Calculated properties

Cd4SiS6 in Cc, strained +5.4% in shear between [010] and [100] by PBEsol => calculated electronic band gap 1.36 eV; vs measured: unstrained Cd4SiS6 (monoclinic, Cc): band gap = 2.75 eV
ordered Pd2Si0.5Ge0.5 in P-6m2, at p = 3 GPa by MACE-MPA-0 (machine-learned potential) => mean atomic volume 14.6 A^3/atom
TiGeSi2N4O2 in P1, -1% [010] uniaxial strain by PET-OMAD-S (machine-learned potential) => strain energy per atom 0.633 meV atom⁻¹, applied uniaxial stress (σ > 0 for tension) -1.482 GPa
farringtonite Mg3P2O8 by PBE => calculated lowest direct bandgap 5.156 eV
ScNbC2 in R-3m, under biaxial strain of +0.5% in the (0001) plane by vdW-DF-C09 (remark: doubtful: it includes the strain energy of another functional's geometry) => strain energy per atom 3.205 meV atom⁻¹
InAgO in Cmme by PBEsol => DOS near EF (about ±0.4 eV) 0.128 states/eV per atom
Ga5Sb4Bi in Cm by LDA => enthalpy of formation -0.11 eV atom⁻¹
LiLuO2 in R-3m by PBE => lowest Γ-point phonon frequency excluding acoustic modes (imaginary reported as negative) 72.26 cm-1